HSE06 on r2SCAN geometries gives an In atom (bonded to 6 O; 2.42 Å from the defect) at an O vacancy (charge +2; the missing O was bonded to 3 In; nearest metals In at 2.0 Å, In at 2.3 Å, In at 2.4 Å, Ga at 3.1 Å and Ga at 3.4 Å) in amorphous 3:2:1 indium-gallium-zinc oxide (remark: such values missed their lab check, which had only other elements; a learned potential made the glass) a QCC C_Q for In-115 of 106 MHz.
r2SCAN+rVV10 predicts that WCl5 on the fully Si–H terminated Si(110) surface (0.80 intact molecules per nm²) has a shortest W(adsorbate)-H(surface) bond length of 2.22 angstrom and a largest change in d(W–Cl) from the free to the adsorbed molecule of 0.097 angstrom.
PBEsol on r2SCAN+rVV10 geometries predicts that an MFM capacitor at 0 V (ferroelectric: tetragonal P4mm PbTiO3 (001), both electrodes: Cr (001)) (16 cation planes thick, ending in TiO2 below and PbO above, bcc Cr strained to fit the film, abrupt single-domain model, polarized toward the top interface) (remark: not checked against measurements; carriers spilled into the film in r2SCAN+rVV10, so barriers and fields reflect a pinned band edge, not the interface) has an electric field across the film thickness (negative when opposing the polarisation) of -1.2 MV/cm.
PBEsol at r2SCAN's lattice predicts that a complex of a germanium-for-gallium substitution and the fluorine interstitial in gallium nitride (charge 0, Cs symmetry, local vibrational mode: the 2nd highest of 8 found about its light atoms) (remark: further local modes may be missing) has a mode frequency (harmonic) of 775 cm-1.
r2SCAN on r2SCAN+rVV10 geometries predicts that a surface Zn atom (bonded to 4 O; 1.3 Å below the adsorbate-free surface's top heavy atom) beside adsorbed atomic O on hydroxylated wurtzite ZnO(0001) (5.6 bridging OH/nm²) (adsorption density 0.92 nm⁻²) (remark: the slab has an unscreened polarization field; a bond of the surface opens) has an atoms-in-molecules (AIM) charge on Zn in the ground state of 1.29 e and a Q_Bader of Zn (final state, incl. core-hole charge) of 1.85 e.
RPBE//rev-vdW-DF2 gives the reaction Rh(acac)(cod)* → Rh(CH3C(O)CHC(CH2)O)(cod)* + H* on Rh(111) precovered with 11.4 Al per nm² (1.57 nm² cell, acac: acetylacetonate, cod: 1,5-cyclooctadiene) (remark: the layer has a lower arrangement that the search missed; the surface itself rearranges; the search may have missed a lower arrangement of the layer; it binds differently on the clean surface) a ΔE_TS relative to the clean surface (gas-phase reference for both) of -1.41 eV.
r2SCAN gives a rhodium-for-gallium substitution in CuAu-I ordered InGaAs2 (net spin moment: 1 μB for charge +1, 2 μB for charge 0) (remark: the spin is unsure; such barriers missed their lab check, and real ones can be far lower) a classical e⁻ capture barrier (CCD curve crossing, q_initial = +1) of 0.00 eV, a Marcus electron-capture barrier, q = +1 of 0.00 eV and a Marcus barrier for valence-band hole capture by the 0 charge state of 0.02 eV.
r2SCAN gives an In atom (with a share of the trapped electrons; neighbours O at 2.15, 2.18, 2.18 and 2.22 Å; nearest metal In at 2.90 Å; 1.77 Å from the defect) at an O vacancy holding one H (charge -1; as H on metal; the missing O was bonded to 4 In; nearest metals In at 1.7 Å, In at 1.8 Å, In at 2.2 Å, In at 2.4 Å and Zn at 3.2 Å) in amorphous 5:1:3 indium-gallium-zinc oxide (remark: not checked against measurements; a learned potential made the glass; it may ionize in a larger cell; metals trap two of the electrons, and in HSE06 such forms are almost never as stable as charge +1; without the cell's charged background, about 0.2 eV higher per unit of positive charge; with the core hole its sign may differ) an initial-state In 1s core-level shift (CLS) from the mean In binding energy in the defect-free film of 0.26 eV and a defect-induced initial-state shift in the In 1s binding energy of the same atom of 0.28 eV.